Calculated properties

Calculations on In2Ga2AlN5 (space group R3m) with RPBE (remark: doubtful: it includes the strain energy of another functional's geometry) yield an E_f of -0.31 eV/atom.
Calculations on ordered Sn₀.₅Ge₁.₅Hf (space group I-4m2, no. 119) with GGA-PBE yield an E_f of 0.29 eV/atom.
Calculations on Al10 Ta1 W1 (space group P312, no. 149) with SevenNet-l3i5 (machine-learned potential) yield an E_f of -0.19 eV/atom.
Calculations on Li1 S3 Se1 Te1 Y3 (space group P-6, no. 174) with revPBE (remark: doubtful: it includes the strain energy of another functional's geometry) yield an E_f of -1.46 eV/atom.
With r²SCAN, we obtain for Fe1 Li1 O1 S1 (space group P4/nmm, no. 129) (remark: not the ground state; doubtful: it includes the strain energy of another functional's geometry) an E_f of -1.00 eV/atom.
Calculations on ordered Zr₀.₅Ti₀.₅Ni (space group Pm, no. 6) with GGA-PBEsol yield an E_f of -0.41 eV/atom.
With r²SCAN, we obtain for Au1 N1 Sr2 (space group Cmcm, no. 63) an E_f of -0.74 eV/atom.
Calculations on Bi1 La1 O6 Ru2 (space group R3, no. 146) with GGA-PBE yield an E_f of -1.53 eV/atom.
Calculations on Ge3 Pt1 S1 Se1 Te2 (space group Pm, no. 6) with GGA-PBE yield an E_f of -0.06 eV/atom.
With GGA-PBE, we obtain for Ba1 O6 Sr1 Zr2 (space group Pmm2, no. 25) an E_f of -3.29 eV/atom.
With GGA-PBE, we obtain for O2 Sb1 (space group Pna2₁, no. 33) an E_f of -1.09 eV/atom. Measurements on it find a formation enthalpy of -214 kcal/mol for Sb2O4 (orthorhombic, 298 K).
With SevenNet-l3i5+D3(BJ) (machine-learned potential), we obtain for O9 Pb3 Sn1 Ti2 (space group Cm, no. 8) an E_f of -2.06 eV/atom.